Calculated properties

ωB97X-D3(BJ) gives gaseous SiH2ClOH a net dipole moment of 1.43 D.
rev-vdW-DF2 predicts that an ordered monolayer of the carboxylic acid C11H5F17O2 (R-COOH → RCOO* + H*, R = 1H,1H,2H,2H-perfluorodecyl, H* on a surface anion) on bare tetragonal SrTiO3(001), SrO-ended (coverage 3.3 molecules nm⁻², 1 per surface cell) (remark: this kind of calculation missed its lab check) has a film thickness from the topmost atom of the uncoated substrate to the topmost atom of the monolayer, ignoring hydrogen of 13.1 angstrom.
rev-vdW-DF2 gives Zr(CH2)(CH3)/D0_23-ZrAl3(110) (Al-terminated) a net atoms-in-molecules (AIM) charge of the adsorbate of -1.10 e, a ΔΦ upon adsorption (1 adsorbate per 1.47 nm²) of -0.48 eV and a highest-frequency harmonic mode of the adsorbate of 2990 cm-1.
PBEsol on HSE06 geometries predicts that a titanium substitutional on aluminum complexed with a scandium substitutional on aluminum (Ti_Al–Sc_Al) in wurtzite aluminium nitride (P6_3mc, no. 186) (charge 0, spin 1/2, about Cs symmetry, nucleus: Al with 4 N at 1.88 to 1.91 Å, 2.98 Å from the atom with the most spin, mean of 2 alike) has a net unpaired spin inside the atomic Voronoi polyhedron of 0.005 electrons.